DFT results

Within PET-MAD-S 1.6 (machine-learned potential), Ba2Cl5 in Ibam, #72 is found to have a modulus of rigidity (Hill average) of 18.23 GPa, a polycrystalline Young's modulus (Hill) of 46.50 GPa, a Poisson's ratio (Voigt–Reuss–Hill average) of 0.275, a polycrystalline longitudinal sound velocity of 3.940 km/s, a transverse acoustic velocity v_T in polycrystalline form of 2.194 km/s and a Debye temperature from elastic constants of 238.7 K.
Within PBEsol, In3AlN2SbP in Cm, #8 is found to have an atomic volume of 20 A^3/atom.
Within r2SCAN, CoPt5Ni2 in I4/mmm, #139 is found to have a formation energy per atom of -0.1 eV atom⁻¹.
Within HSE06, BaPdBiO6 in P312, #149 is found to have an atomic volume of 16 A^3/atom.
Within PBEsol, Ta8Al in I4/mmm, #139 is found to have a lowest ω_opt(Γ) (< 0 if imaginary) of 62.69 cm^-1.
Within HSE06, B2PAs in Pmc21, #26 (+1.2% isotropic strain within the (001) plane) is found to have a maximum distance from As to its first-shell neighbors of 2.082 Å and an ε_⊥ (normal to the (001) plane) of -0.130 %.
Within HSE06, ZrSn3TeSe7 in Pm, #6 (remark: doubtful) is found to have a calculated energy gap of 0.3 eV.
Within HSE06, Al4NP2Sb in P3m1 (remark: without LO-TO splitting) is found to have a highest optical phonon frequency at Γ of 728 cm^-1.
Mg3Zn3S2Te4 in P1, #1 was studied in PBEsol (remark: doubtful), where its harmonic average of the effective mass of holes over crystal directions equals 0.622 m₀.
In2AlGaSbAs3 in Cm, #8 was studied in SCAN+rVV10 (remark: doubtful: the gap is so narrow that the bands may be crossed or inverted), where its calculated energy gap equals 0.0 eV.
Ag9Li in P4/mmm, #123 (using the Ag9Cu cell parameters) was studied in PET-OMat-S (machine-learned potential) (remark: without LO-TO splitting), where its highest optical phonon frequency at Γ equals 345 cm^-1.
1T-SnS2 (biaxially strained by -4.5% in the (0001) plane, cell otherwise fixed) was studied in DD-r²SCANH, where its calculated energy gap equals 2.4 eV. Experimentally, unstrained SnS2 (hexagonal, P-3m1) has a band gap of 2.22 eV (300 K).
Within r2SCAN, BiTaO4 in C2/c, #15 is found to have a formation energy per atom of -2.4 eV atom⁻¹.
GaAl3N4 in P-4m2 (+1% biaxial strain in the (100) plane) was studied in PBEsol (remark: without LO-TO splitting), where its highest optical phonon frequency at Γ equals 800 cm^-1.
BeCd2ZnS4 in R3m, #160 (-2.4% [11-20] uniaxial strain) was studied in optB86b-vdW, where its calculated lowest direct band-gap energy E_dir equals 1.383 eV.
Within PBEsol, Cd3ZnTe3S in Pmm2, #25 (-1% [001] uniaxial strain) is found to have an atomic volume of 30 A^3/atom.
Ti2CrN in R-3m, #166 (using the Zr2CrN cell parameters) was studied in PBEsol (remark: without LO-TO splitting), where its highest optical phonon frequency at Γ equals 476 cm^-1.
Within MS-PBEl, Ni3Sb in I4/mmm, #139 is found to have a formation energy per atom of -0.2 eV atom⁻¹. In experiments on Ni3Sb (δ, Pmmn), the formation enthalpy is -75.3 kJ/mol.
Within HSE06, IrCo7 in Fm-3m, #225 is found to have a c44 of 147.8 GPa, a largest atomic spin magnetic moment of 2.159 Bohr magnetons, a Poisson's ratio (Voigt–Reuss–Hill average) of 0.258, a polycrystalline longitudinal sound velocity of 5.346 km/s, a transverse acoustic velocity v_T in polycrystalline form of 3.055 km/s and a Debye temperature from elastic constants of 439.5 K.
Within PBEsol+DMFT, MoIr in Cmmm, #65 is found to have a largest long-lived d-shell local moment in the paramagnetic state of 0.082 Bohr magnetons, a largest instantaneous d-shell moment m_inst of 1.761 Bohr magnetons and a mass enhancement factor of 1.072.
HgPd2Cu3 in P-3m1, #164 was studied in r2SCAN, where its calculated energy gap equals 0.0 eV.
kotulskite (PdTe) in P63/mmc (-1.2% uniaxial strain along [1-100]) was studied in LDA, where its electronic DOS in a window of about ±0.2 eV centered on the Fermi energy equals 0.493 states/eV per atom, its mean carrier speed at the Fermi energy equals 5.945 10⁵ m/s, its total energy per atom referenced to zero strain equals 0.703 meV/atom and its uniaxial tensile stress (negative in compression) equals -0.844 GPa.
Within PBEsol, CSi3 in Pmmn, #59 is found to have a formation energy per atom of 0.1 eV atom⁻¹.
Within HSE06, KCuO in Cmcm, #63 is found to have a calculated energy gap of 2.6 eV.
BeTe in P-3m1, #164 was studied in r²SCAN+D3(BJ), where its atomic volume equals 23 A^3/atom.
Within HSE06, PbLaAgSeTe2 in Cmcm is found to have a lowest ω_opt(Γ) (< 0 if imaginary) of -30.13 cm^-1.
MnCN2 in R-3m was studied in PBEsol, where its magnetization M equals 0.0 μ_B/atom.
Ta3WN4 in P-6m2, #187 was studied in r2SCAN, where its electronic DOS in a window of about ±0.4 eV centered on the Fermi energy equals 0.298 states/eV per atom and its highest phonon frequency at q = 0 for the cell used in the calculation equals 620.4 cm^-1.
Within BLYP, HgGa4P4Te in R3m, #160 (-3.6% isotropic strain within the (0001) plane) is found to have an electronic DOS in a window of about ±0.2 eV centered on the Fermi energy of 0.155 states/eV per atom.
MoAu5 in Cmmm was studied in AM05 (remark: not the ground state), where its magnetization M equals 0.3 μ_B/atom.
Within GW (G0W0@r²SCAN), Pb2Nb2O7 in C2/m is found to have a calculated lowest direct band-gap energy E_dir of 4.493 eV.
CsAgAsCl6 in C2, #5 (-0.5% [001] uniaxial strain) was studied in r2SCAN, where its maximum distance from Ag to its first-shell neighbors equals 2.497 Å.